Computed values

At the rev-vdW-DF2//r²SCAN+rVV10 level, the reaction Ru(tmm)(CO)3 → C7H5O3Ru* + H* (by C-H scission; Ru(tmm)(CO)3 = tricarbonyl(trimethylenemethane)ruthenium) at a full inhibitor layer of bis(dimethylamino)dimethylsilane (bound by SiMe2(NMe2)2 → SiC6H17N2* + ½ H2; 1.9 per nm²) on clean (0001) facet of Ru (cell footprint 1.57 nm²) (remark: not checked against measurements; an unconfirmed saddle; the inhibitors move aside, over an unknown barrier) shows a transition-state energy (relative to the separated reactants) of 0.67 eV, an activation barrier (from the adsorbed state) of 1.07 eV and a shift of the transition-state energy by the inhibitor (inhibited less uninhibited surface, each at its best site) of 3.71 eV. According to optB88-vdW//r²SCAN+rVV10, the reaction Hf(NMe2)4 → Hf(NMe2)3* + NMe2* (Hf(NMe2)4 = tetrakis(dimethylamido)hafnium) at a full inhibitor layer of ethanol (bound by EtOH + OH* → C2H5O* + H2O; 5.6 per nm²), less one molecule per cell, on Cu₂O(100) with 5.6 bridging OH/nm² (model of native copper oxide) (cell footprint 1.43 nm²) (remark: not checked against measurements; an unconfirmed saddle) has a transition-state energy (relative to the separated reactants) of 1.31 eV and an activation barrier (from the adsorbed state) of 2.18 eV. At the optB88-vdW//r²SCAN+rVV10 level, the reaction SiMe(NMe2)3 → SiC7H21N3(H)* (in which the surface's O-H bond parts, with what it took from the surface in brackets; SiMe(NMe2)3 = tris(dimethylamino)(methyl)silane) on OH-terminated amorphous SiO₂ (4.1 OH nm⁻²) (cell footprint 1.45 nm²) (remark: r2SCAN+rVV10 missed its lab check on barriers; one patch of a glass that a learned potential made; the reference surface relaxed to a lower form; the slab has a lower form) shows a transition-state energy (relative to the separated reactants) of -1.25 eV. At the r²SCAN on r²SCAN+rVV10 geometries level, the reaction Si-O + H2O → Si-OH + H-O of one molecule with one Si-O bond in amorphous SiO_x (x = 1.5) in a supercell of composition Si₄₄O₆₆ (single typical site: bond length 1.6 Å, Si under attack with 4 O neighbors, departing O with 2 Si neighbors and a bond angle of 156°) (remark: barely checked against measurements; the glass is a bond-switching model; probably about 0.2 eV too low, to judge by coupled cluster on molecules; the attacked bond doesn't fully break; a higher saddle may lie on the way) shows a transition-state energy (relative to the free gas and the empty glass) of 1.50 eV and an activation barrier (from the molecule's lowest state beside the bond) of 1.30 eV. According to optB88-vdW//r²SCAN+rVV10, the reaction Ru(dmbd)(CO)3 → Ru(dmbd)(CO)2* + CO* (Ru(dmbd)(CO)3 = tricarbonyl(2,3-dimethylbutadiene)ruthenium) on Mo(110)-(2×1)-O (0.5 ML, threefold hollow sites) (cell footprint 1.12 nm²) (remark: r2SCAN+rVV10 missed its lab check on barriers) has a transition-state energy (relative to the separated reactants) of -1.73 eV. According to r²SCAN+rVV10, the reaction [C5H7O2]* + Ru(EtCp)2 → EtCp* + [C5H7O2]Ru(EtCp) (Ru(EtCp)2 = bis(ethylcyclopentadienyl)ruthenium) at a full inhibitor layer of acetylacetone (enol) (bound by Hacac + NH2* → C5H7O2* + NH3; 3.4 per nm²), less one molecule per cell, on amorphous Si3N4 with 4.3 NH2 and 4.3 NH per nm² (1.16 nm² cell) (remark: not checked against measurements; from a constrained structure, not a true saddle; its edge-sharing tetrahedra may be unusually reactive; one patch of a glass that a learned potential made; the slab has a lower form) has a transition-state energy (relative to the separated reactants) of 5.78 eV and an activation barrier (from the adsorbed state) of 6.62 eV. According to r²SCAN+rVV10, the reaction O-H* + MoO2Cl2 → O-MoO2Cl* + HCl at a full inhibitor layer of CF3COOH (bound by CF3COOH + OH* → C2O2F3* + H2O; 3.6 per nm²), less one molecule per cell, on amorphous Al2O3 with 7.2 OH per nm² (1.11 nm² cell) (remark: not checked against measurements; one patch of a glass that a learned potential made; the slab has a lower form) has a transition-state energy (relative to the separated reactants) of -0.31 eV, an activation barrier (from the adsorbed state) of 0.89 eV, a reaction energy (from the separated reactants to the adsorbed products) of -0.65 eV and a reaction energy (from the separated reactants to the separated products) of -0.22 eV. At the r²SCAN+rVV10 level, the reaction [C4H7O]* + MoOCl4 → Cl* + [C4H7O]MoOCl3* at a full inhibitor layer of butanal (bound by butanal → C4H7O* + ½ H2; 4.0 per nm²) on clean (110) facet of W (cell footprint 1.48 nm²) (remark: not checked against measurements; the top may be a constrained point on the way into the layer) shows a transition-state energy (relative to the separated reactants) of -1.30 eV. At the r²SCAN+rVV10 level, the reaction Si-C + H2 → Si-H + H-C of one molecule with one Si-C bond in amorphous Si₂₈B₂₄N₅₄C₈H₁₀ cell representing SiBCN with 8 at.% H (for one representative 1.9 Å Si–C bond, attacked Si coordinated by 2 N and 2 C, leaving C by 2 B and 2 Si, at 95°, 115° and 130° to the breaking bond) (remark: barely checked against measurements; the glass is a bond-switching model; other bonds change too; this glass's gap and easiest reactions may be those of defects; probably about 0.2 eV too low, to judge by coupled cluster on molecules) shows a transition-state energy (relative to the free gas and the empty glass) of 2.94 eV and an activation barrier (from the molecule's lowest state beside the bond) of 0.84 eV. At the r²SCAN+rVV10 level, the reaction Ru(tmm)(CO)3 → Ru(CO)3* + tmm* (Ru(tmm)(CO)3 = tricarbonyl(trimethylenemethane)ruthenium) at a full inhibitor layer of butanethiol (bound by BuSH → C4H9S* + ½ H2; 6.1 per nm²) on clean (111) facet of Cu (cell footprint 1.48 nm²) (remark: not checked against measurements; a surface atom is drawn up, over an unknown barrier; from a constrained structure, not a true saddle; its electronic state is in doubt) shows a transition-state energy (relative to the separated reactants) of 4.68 eV, an activation barrier (from the adsorbed state) of 4.99 eV and a shift of the transition-state energy by the inhibitor (inhibited less uninhibited surface, each at its best site) of 5.22 eV. According to r²SCAN+rVV10, the reaction Si-O + H2 → Si-H + H-O of one molecule with one Si-O bond in fluorosilicate glass (SiOF) with 7% F (modelled as Si36F8O68) (mean over 3 typical bonds) (remark: barely checked against measurements; the glass is a bond-switching model; probably about 0.2 eV too low, to judge by coupled cluster on molecules; at some sites a higher saddle may lie on the way) has a transition-state energy (relative to the free gas and the empty glass) of 2.65 eV and an activation barrier (from the molecule's lowest state beside the bond) of 2.77 eV. At the optB88-vdW//r²SCAN+rVV10 level, the reaction O-H* + Ru(EtCp)2 → O-Ru(EtCp)* + EtCpH (Ru(EtCp)2 = bis(ethylcyclopentadienyl)ruthenium) on amorphous HfO2 with 6.7 OH per nm² (1.19 nm² cell) (remark: r2SCAN+rVV10 missed its lab check on barriers; one patch of a glass that a learned potential made) shows a transition-state energy (relative to the separated reactants) of 0.40 eV. According to optB88-vdW//r²SCAN+rVV10, the reaction [C4H9S]* + MoO2Cl2 → Cl* + [C4H9S]MoO2Cl at a full inhibitor layer of butanethiol (bound by BuSH + OH* → C4H9S* + H2O; 5.2 per nm²), less one molecule per cell, on OH-terminated amorphous InGaZnO₄ (6.9 OH nm⁻²) (cell footprint 1.16 nm²) (remark: not checked against measurements; an unconfirmed saddle; one patch of a glass that a learned potential made; the slab has a lower form) has a transition-state energy (relative to the separated reactants) of -0.52 eV and an activation barrier (from the adsorbed state) of 0.13 eV. At the optB88-vdW//r²SCAN+rVV10 level, the reaction O-H* + Ru(EtCp)2 → O-Ru(EtCp)* + EtCpH (Ru(EtCp)2 = bis(ethylcyclopentadienyl)ruthenium) at a full inhibitor layer of 3-hexyne (bound by hexyne + H* → C6H11*; 3.0 per nm²), less one molecule per cell, on hydroxylated monoclinic ZrO2(-111), with 4.5 bridging OH per nm² (1.33 nm² cell) (remark: not checked against measurements; the reference layer relaxed to a lower form) shows a transition-state energy (relative to the separated reactants) of 0.90 eV, an activation barrier (from the adsorbed state) of 1.86 eV, a shift of the transition-state energy by the inhibitor (inhibited less uninhibited surface, each at its best site) of 0.36 eV, a reaction energy (from the separated reactants to the adsorbed products) of 0.77 eV and a reaction energy (from the separated reactants to the separated products) of 1.96 eV. At the r²SCAN+rVV10 level, the reaction [C2H5O]* + Ru(tmm)(CO)3 → [C2H5O]Ru(tmm)(CO)2* + CO (Ru(tmm)(CO)3 = tricarbonyl(trimethylenemethane)ruthenium) at a full inhibitor layer of ethanol (bound by EtOH → C2H5O* + ½ H2; 6.7 per nm²) on clean TiN (100) facet (cell footprint 1.78 nm²) (remark: not checked against measurements; from a constrained structure, not a true saddle) shows a transition-state energy (relative to the separated reactants) of 4.84 eV. At the r²SCAN+rVV10 level, the reaction Si-CH3 + NH3 → Si-NH2 + CH4 of one molecule with one Si-CH3 bond in porous carbon-doped oxide (SiCOH) with a methyl-to-silicon ratio of 2:3 (Si₂₇C₁₈O₄₅H₅₄ supercell) (for one representative 1.83 Å Si–C bond, attacked Si coordinated by 3 O and 1 C, leaving C by 3 H and 1 Si, at 110°, 110° and 112° to the breaking bond) (remark: barely checked against measurements; the glass is a bond-switching model; probably about 0.2 eV too low, to judge by coupled cluster on molecules) shows a transition-state energy (relative to the free gas and the empty glass) of 2.01 eV and an activation barrier (from the molecule's lowest state beside the bond) of 2.34 eV. According to r²SCAN+rVV10, the reaction HfCl4 → HfCl3* + Cl* at a full inhibitor layer of 3-hexyne (bound by hexyne → C6H9* + H*; 2.6 per nm²), less one molecule per cell, on clean (001) surface of C54-type TiSi₂ (cell footprint 1.57 nm²) (remark: not checked against measurements; from a constrained structure, not a true saddle; the slab has a lower form) has a transition-state energy (relative to the separated reactants) of -2.33 eV, an activation barrier (from the adsorbed state) of 0.96 eV and a shift of the transition-state energy by the inhibitor (inhibited less uninhibited surface, each at its best site) of 1.06 eV. At the ωB97M-V//r²SCAN+rVV10 level, the reaction B(CH3)3(g) → B(CH3)2* + CH3* (dissociative adsorption) at two neighbouring atoms of a step's edge (bare Si and bare Si) on otherwise H-covered 4H-SiC(000-1) with bilayer steps (2.62 nm² cell) (remark: r2SCAN+rVV10 missed its lab check on barriers; a spin crossing wasn't calculated; a structure isn't fully relaxed; its electronic state is in doubt) shows a transition-state energy (relative to the separated reactants) of -1.26 eV. According to r²SCAN on r²SCAN+rVV10 geometries, the reaction Ge-O + H2 → Ge-H + H-O of one molecule with one Ge-O bond in GeO₂ in the amorphous state (min. found across such bonds) (remark: barely checked against measurements; a learned potential made the glass; probably about 0.2 eV too low, to judge by coupled cluster on molecules; reducing the cations instead may be far more favourable) has a transition-state energy (relative to the free gas and the empty glass) of 1.41 eV. According to r²SCAN+rVV10, the reaction O-H* + HfCp(OMe)3 → O-Hf(C5H5)(OMe)2* + MeOH (HfCp(OMe)3 = (cyclopentadienyl)trimethoxohafnium) on OH-terminated amorphous Ta₂O₅ (4.7 OH nm⁻²) (cell footprint 1.27 nm²) (remark: this method missed its lab check on barriers; one patch of a glass that a learned potential made; the slab has a lower form) has a transition-state energy (relative to the separated reactants) of -1.74 eV. At the PBE0-D3(BJ) on r²SCAN+rVV10 geometries level, the reaction Mg-O + H2O → Mg-OH + H-O of one molecule with one Mg-O bond in MgSiO₃ in the amorphous state (for one 1.91 Å bond chosen for a low-energy transition state, attacked Mg bonded to 5 O, leaving O bonded to 1 Si and 2 Mg at 88° and 170° to that bond) (remark: barely checked against measurements; a learned potential made the glass; other bonds change too; probably about 0.2 eV too low, to judge by coupled cluster on molecules; the search is unsure in glasses with a metal; the attacked bond doesn't fully break) shows a transition-state energy (relative to the free gas and the empty glass) of -0.75 eV.